With HSE06 on r²SCAN geometries, we obtain for an In atom (bonded to 5 O and 1 H; to 5 O without the defect; 1.94 Å from the defect) at an O vacancy holding two H (charge 0; as two H on metals; the missing O was bonded to 2 In and 2 Zn; nearest metals In at 2.1 Å, Zn at 2.3 Å, In at 2.4 Å, Zn at 2.6 Å and Zn at 3.7 Å) in amorphous In-Ga-Zn oxide (In:Ga:Zn = 5:1:3) (remark: such values missed their lab check, which had only other elements; a learned potential made the glass) a quadrupole coupling C_Q of ¹¹⁵In of 199 MHz. Calculations on thermal ALD of NiAl on Al-terminated NiAl(100) from NiCl2, then AlH(CH3)2 (doses: 10 Pa for 2 s then 100 Pa for 10 s, with 5 s purges) with a mean-field microkinetic model on r²SCAN+rVV10//rev-vdW-DF2 (worse than guessing on published processes) (remark: this model missed its lab check; growth may be false or begin too cold, as the functionals may put it too far downhill; growth from the precursor alone may be false; saturation is unsure, as dense layers rebuild the surface; unlimited, CVD-like growth from an endless supply of gas, off the film's composition, with solid C favoured; the amount may depend on the film's assumed reach; the co-reactant alone keeps depositing its own metal) yield a net Al growth per cycle (400 °C) of 1e+06 atoms/nm² and a net Ni growth per cycle (400 °C) of 34 atoms/nm². With transition-state theory on RPBE//r²SCAN+rVV10, we obtain for the reaction H2O(g) + CH3* → OH* + CH4(g) (exchange with a surface group; the molecule's H atom bonds to the surface group's C atom, and the rest of the molecule stays on the surface) at a surface In atom on otherwise clean InN(10-10) surface (H on an adjacent N, 1.61 nm² surface cell) (remark: not checked against measurements) a log10 of the rate of crossing the barrier in s⁻¹ (from the gas at 1 Torr, per free site, 400 °C) of -1.1, a log10 of the rate of crossing the barrier in s⁻¹ (from the gas at 1 Torr, per free site, 550 °C) of -0.4, a log10 of the rate of crossing the barrier in s⁻¹ (from the gas at 1 Torr, per free site, 700 °C) of 0.1, a log10 of the rate constant of crossing the barrier in s⁻¹ (from the adsorbed state, 400 °C) of 7.0, a log10 of the rate constant of crossing the barrier in s⁻¹ (from the adsorbed state, 550 °C) of 8.1 and a log10 of the rate constant of crossing the barrier in s⁻¹ (from the adsorbed state, 700 °C) of 8.8. Calculations on the reaction of aqueous HF with SiH(SiH3)2-H (a cluster model of silicon) that breaks the Si-H bond (extra explicit waters: 2, etchant: 1 M, mechanism: associative) with PBE0-D3(BJ)/SMD//B3LYP-D4 (remark: this method missed its lab check) yield a Gibbs energy of the reactant complex relative to the separated reactants (25 °C) of 26.9 kJ/mol, a Gibbs energy of the first transition state relative to the separated reactants (Si-F forms and 2 H transfers, 25 °C) of 115.5 kJ/mol, a Gibbs energy of the intermediate relative to the separated reactants (adduct, 25 °C) of 107.9 kJ/mol and a Gibbs energy of the product complex relative to the separated reactants (25 °C) of -16.3 kJ/mol. Calculations on the reaction F* + H* → HF(g) (recombinative desorption) at facing atoms of two dimer rows (Ge-F and Sn-H) on otherwise clean Ge(001)-2×1 (2.56 nm² cell) with transition-state theory on r²SCAN+rVV10 (remark: this method missed its lab check on barriers) yield a log10 of the rate constant of crossing the barrier in s⁻¹ (300 °C) of 0.9, a log10 of the rate constant of crossing the barrier in s⁻¹ (400 °C) of 2.7 and a log10 of the rate constant of crossing the barrier in s⁻¹ (500 °C) of 4.1. With HSE06 on r²SCAN geometries, we obtain for an O atom (bonded to 2 In and 2 Zn; 2.80 Å from the defect) at an O vacancy (charge +2; the missing O was bonded to 2 In, 1 Ga and 1 Zn; nearest metals Ga at 2.1 Å, Zn at 2.4 Å, In at 2.4 Å, In at 2.7 Å and Ga at 3.0 Å) in amorphous multicomponent oxide with In, Ga and Zn cations in a mole ratio of 2:1:2 (remark: such values missed their lab check; a learned potential made the glass; includes a lasting rearrangement of the glass) a quadrupole coupling C_Q of ¹⁷O of -2.25 MHz. With r²SCAN+rVV10, we obtain for a single N adatom on bare CoSi2(111), ending in a Si-Co-Si trilayer (remark: not checked against measurements) an adsorption energy from the free atom (negative if bound) of -4.762 eV. With ωB97M-V//ωB97X-D3(BJ), we obtain for gaseous VCl3(NEt2) (name: trichloro(diethylamido)vanadium) (remark: not checked against measurements; the double hybrid and the other functionals disagree; the ion is at best metastable) an adiabatic ionization energy of 8.42 eV. With optB88-vdW//rev-vdW-DF2, we obtain for SiH3SiHSiH3* on Co/Si-terminated CoSi(100) precovered with 3.4 CH2CHCH2/nm² (surface cell area 1.17 nm²) (remark: the same calculation in rev-vdW-DF2 missed its lab check on clean surfaces; the layer rearranges into a higher form than its reference, and a lower one may exist) a formation energy (against SiH4(g) and H2(g)) of -0.95 eV and a change in adsorption energy from the clean surface (positive if weaker) of 2.12 eV. With RPBE//r²SCAN+rVV10, we obtain for the removal of one surface atom as SrBr2(g) on initially bare tetragonal SrTiO3(001), TiO2-ended, after replacing 5.0 O per nm² by 2 Br each (1.21 nm² cell) (remark: not checked against measurements; a rebuilt layer, which a real surface needn't reach; an upper bound) a removal energy (at the easiest site found, with any ligands taken from the surface) of 0.30 eV. With transition-state theory on r²SCAN+rVV10 with PBEsol's prefactor, we obtain for a single Cu adatom on two layers of pseudomorphic Ni on Ru(0001) (remark: not checked against measurements; a lower route may have been missed; a lower site may have been missed; the adatom is metastable, as it's lower once it enters or rearranges the surface; it's partly embedded in the top layer; the added element's arrangement is assumed) a rate per path of hopping in the easiest direction (25 °C) of 2.6e+09 s⁻¹, a rate per path of hopping in the easiest direction (100 °C) of 1.2e+10 s⁻¹, a rate per path of hopping in the easiest direction (250 °C) of 6.5e+10 s⁻¹ and a rate per path of hopping in the easiest direction (400 °C) of 1.7e+11 s⁻¹. Calculations on N on O's site next to a vacancy of O in ZrSiO4 (space group I41/amd) (charge +2, spin 1/2, about Cs symmetry, nucleus: Zr with 6 O at 2.01 to 2.22 Å and 1 N at 2.28 Å, 2.28 Å from the atom with the most spin) with HSE06 yield a quadrupole coupling eQVzz/h of ⁹¹Zr of -59.8 MHz, a field-gradient asymmetry η of 0.17, a net spin on the atom (in its Voronoi cell) of -0.014 electrons, a net s spin on the atom (in its PAW sphere) of -0.003 electrons, a net p spin on the atom (in its PAW sphere) of -0.001 electrons and a net d spin on the atom (in its PAW sphere) of -0.011 electrons.